Calculated properties

compound, space group, case, observed, method, remark, result
CaCu5-type LaNi5, P6/mmm, (11-20) surface, "LaNi5 (phase not stated): work function 3.47 eV (1200 to 1450 K, thermionic, at maximum emission current, thermionic emission)", r2SCAN meta-GGA, -, work function 3.74 eV
ZnGa2SnAs2P2, "C2, no. 5", -, -, DD-RSH-CAM with spin-orbit coupling, -, calculated excess of the least direct gap over the band gap by DD-RSH-CAM 0.03 eV
Mg3Ni3Al2(11-20) surface, "R-3m, no. 166", treated as non-magnetic, -, r2SCAN meta-GGA, -, surface energy 1.58 J/m²
Ta5Ni21Pt5Te10, "I4, no. 79", -, -, r2SCAN meta-GGA, -, volume 17.0 Å³ per atom
Pt2SbP7F24, "R3m, no. 160", -, -, HSE06+D3, -, calculated band gap 5.17 eV
CuCo4Pd2Te12, C2/m, -, -, r²SCAN+rVV10, -, magnetic moment 0.00 μB per atom
NaNi17CuIn36Sn5, P1, (010) surface, -, r2SCAN meta-GGA, "on the NaIn3 side of (010), C next to Ni, O to In and Na", barrier to splitting gaseous CO2 in r2SCAN 0.19 eV; barrier to splitting adsorbed CO2 in r2SCAN 0.73 eV; transition-state energy for splitting CO2 in r2SCAN 0.19 eV; energy of CO2's fragments side by side in r2SCAN -0.68 eV
PdHf2Te2, "I4/mmm, no. 139", -, -, r²SCAN+rVV10, -, shear modulus 27 GPa; Young's modulus 69 GPa
W2MoCl6, "Cmce, no. 64", -, -, HSE06 hybrid DFT, -, calculated least direct gap 3.83 eV
Hf29TiO32N18, "Cm, no. 8", -, -, r2SCAN meta-GGA, -, volume 13.8 Å³ per atom
Cs8Na2In2OS7, "P1, no. 1", -, -, r²SCAN+rVV10, -, hole self-trapping energy 0.46 eV; depth of the self-trapped hole's level 1.26 eV
Hf2ZrGe3Sb2Te, "P4/nmm, no. 129", -, -, r²SCAN+rVV10, -, density 9.17 g/cm³; energy above competing phases 8 meV/atom; cohesive energy 5.08 eV/atom; states at Fermi level 0.23 per eV per atom
KCu3O4, P4/mmm, -, -, r²SCAN+U, -, density 4.23 g/cm³; energy above competing phases 42 meV/atom
BaCaTe2, "R-3m, no. 166", -, -, HSE06 hybrid DFT, -, calculated band gap 2.15 eV
silver antimony ditelluride (AgSbTe2), "R3m, no. 160", -, AgSbTe2 (Fm-3m): bulk modulus 45 GPa, r²SCAN+rVV10, -, bulk modulus 48 GPa
SrMg2N2(001) surface, "Pnma, no. 62", -, -, r2SCAN meta-GGA, -, adsorption energy of whole H2 in r2SCAN -0.05 eV
HgCdGeS4, "I-4, no. 82", -, -, HSE06+D3, -, magnetic moment 0.00 μB per atom
PaPdGa4Sn, I4/mmm, -, -, r2SCAN meta-GGA, the magnetic order is undecided, largest atomic moment 0.41 μB; magnetisation 0.00 T; size of the spin polarisation at Fermi level 0.00 %; lead of parallel spins over the best other order 0.0 meV per magnetic atom
La3Th2Ti2N8, "I4/mmm, no. 139", -, -, r2SCAN meta-GGA, -, shear modulus 74 GPa; Young's modulus 191 GPa
RbZr2OTe2, P4/mmm, -, -, GGA-PBEsol, -, bulk modulus 47 GPa
Ni4Be2Zn2Si, "I4mm, no. 107", -, -, r2SCAN meta-GGA, -, volume 10.4 Å³ per atom
ZnTaSbO6, "P4_2nm, no. 102", -, -, HSE06 hybrid DFT, -, calculated least direct gap 4.37 eV; density 7.48 g/cm³; energy above competing phases 12 meV/atom
Cu2SiSe3, "Imm2, no. 44", -, "Cu2SiSe3 (β, monoclinic, Cc): density 5.237 g/cm³ (X-ray density)", r²SCAN+rVV10, -, density 5.31 g/cm³; energy above competing phases 25 meV/atom; cohesive energy 3.87 eV/atom
K6YZr4Se10, "P-1, no. 2", -, -, r²SCAN+rVV10, -, shear modulus 25 GPa; Young's modulus 62 GPa